DFT results

| Formula | Symmetry | Case | Method | Remark | Result | observed |
|---|---|---|---|---|---|---|
| ZnTe | P6422 | -3% biaxial strain in the (10-10) plane | SG4 | - | orientationally averaged effective hole mass (harmonic average) 0.101 m₀; energy difference ΔE with respect to the unstrained lattice 15.78 meV atom⁻¹; mean biaxial stress (tension positive) -3.408 GPa | unstrained ZnTe (phase not stated): hole mass 0.6 m_e (300 K, zincblende and wurtzite not distinguished) |
| Na3AlF6 | I4/mmm | at 15 GPa | r2SCAN | doubtful | orientationally averaged effective hole mass (harmonic average) 4.546 m₀ | - |
| MnB₂GeO₆ | R-3 | FM spin arrangement | HISS | doubtful | orientationally averaged effective hole mass (harmonic average) 2.628 m₀ | - |
| Mg2Cd3S3Se2 | Imm2 | +1% uniaxial strain along [001], other dimensions held | PBEsol | - | orientationally averaged effective hole mass (harmonic average) 0.427 m₀; energy difference ΔE with respect to the unstrained lattice 0.351 meV atom⁻¹; uniaxial tensile stress (negative in compression) 0.640 GPa | - |
| Cs2BaClI3 | Immm | - | mBJ | doubtful | orientationally averaged effective hole mass (harmonic average) 4.029 m₀ | - |
| C₆Al₂Cl₁₀N₂S₄ | P-1 | - | LDA | - | orientationally averaged effective hole mass (harmonic average) 2.530 m₀ | - |
| PbZn₄S₃Se₂ | C2/m | - | r2SCAN | - | orientationally averaged effective hole mass (harmonic average) 0.340 m₀ | - |
| Sn₂HgZnS₄ | Cm | - | PBEsol | - | orientationally averaged effective hole mass (harmonic average) 0.589 m₀ | - |
| Se₂S | P2₁ | biaxial ε_∥ = -1.2%, (001) plane | r²SCAN+D3(BJ) | doubtful: it relaxed to a cell whose proportions differ from the given one's by over 8% | orientationally averaged effective hole mass (harmonic average) 0.911 m₀; energy difference ΔE with respect to the unstrained lattice 0.743 meV atom⁻¹; mean biaxial stress (tension positive) -0.290 GPa | - |
| Cu₄CdHgBr₈ | Amm2 | - | r²SCAN+D3(BJ) | - | orientationally averaged effective hole mass (harmonic average) 0.953 m₀ | - |
| C₁₆H₂₂Br₆F₂As₂Sn | P-1 | - | r²SCAN+D3(BJ) | doubtful | orientationally averaged effective hole mass (harmonic average) 3.954 m₀ | - |
| SrCaO2 | R-3m | +1% biaxial strain in the (0001) plane | PBEsol | - | orientationally averaged effective hole mass (harmonic average) 0.886 m₀; energy difference ΔE with respect to the unstrained lattice 1.742 meV atom⁻¹; mean biaxial stress (tension positive) 2.009 GPa | - |
| Ag3ZrF7 | R3m | - | r2SCAN | doubtful | orientationally averaged effective hole mass (harmonic average) 8.747 m₀ | - |
| BeCdHgSe₃ | P3m1 | biaxial ε_∥ = -1%, (0001) plane | r2SCAN | - | orientationally averaged effective hole mass (harmonic average) 0.218 m₀; energy difference ΔE with respect to the unstrained lattice 1.452 meV atom⁻¹; mean biaxial stress (tension positive) -0.851 GPa | - |
| In₄GaScN₆ | Pmm2 | - | r2SCAN | - | orientationally averaged effective hole mass (harmonic average) 0.312 m₀ | - |
| CaAsP | Pna2₁ | - | HSE06 | doubtful | orientationally averaged effective hole mass (harmonic average) 3.411 m₀ | - |
| PbHfN₂ | P4/nmm | - | vdW-DF-cx | - | orientationally averaged effective hole mass (harmonic average) 0.240 m₀ | - |
| ordered ZnSe₀.₁₂₅Te₀.₈₇₅ | Pmm2 | - | LAK | - | orientationally averaged effective hole mass (harmonic average) 0.251 m₀ | - |
| Al₆AsN₅ | P31m | - | LAK | doubtful | orientationally averaged effective hole mass (harmonic average) 1.834 m₀ | - |
| YGaCl₆ | R-3 | using the BiGaCl₆ cell parameters | GLLB-SC | - | orientationally averaged effective hole mass (harmonic average) 2.801 m₀ | - |
| BiGaO₂S | P4mm | - | MS1 | - | orientationally averaged effective hole mass (harmonic average) 0.732 m₀ | - |
| SnGeSc₄S₈ | R3m | - | LDA | - | orientationally averaged effective hole mass (harmonic average) 0.871 m₀ | - |
| Rb₂KAu₃Sb₂ | R-3m | - | r2SCAN | - | orientationally averaged effective hole mass (harmonic average) 0.513 m₀ | - |
| C₁₈H₁₂N₄ | P-1 | P = 2 GPa | SCC-DFTB+LJ (tight binding) | doubtful | orientationally averaged effective hole mass (harmonic average) 1.940 m₀ | - |
| Pb₂Zn₂SeTe₃ | P3m1 | - | r²SCAN+rVV10 | - | orientationally averaged effective hole mass (harmonic average) 0.398 m₀ | - |
| Rb₂CaSn₂Se₄ | C2/m | - | r2SCAN | doubtful | orientationally averaged effective hole mass (harmonic average) 0.595 m₀ | - |
| ilmenite-type zinc metagermanate | R-3 | sheared by +2.25% between the [0001] and [1-100] axes | r2SCAN | doubtful | orientationally averaged effective hole mass (harmonic average) 2.249 m₀ | - |
| InSiO₃ | P-31m | uniaxial strain ε = -1% along [1-100] | LDA | - | orientationally averaged effective hole mass (harmonic average) 1.001 m₀ | - |
| NaScRuH₆ | F-43m | using the NaLaRuH₆ cell parameters | PBEsol | doubtful | orientationally averaged effective hole mass (harmonic average) 8.116 m₀ | - |
| TlAlPo2 | I4/mcm | - | LDA | doubtful: the gap is so narrow that the bands may be inverted | orientationally averaged effective hole mass (harmonic average) 0.459 m₀ | - |
| SrB2PbS6 | R-3 | - | LAK | doubtful | orientationally averaged effective hole mass (harmonic average) 0.956 m₀ | - |
| C₂₂H₁₂S₄ | P-1 | P = 4 GPa | HSE06+D3 | doubtful | orientationally averaged effective hole mass (harmonic average) 3.295 m₀ | - |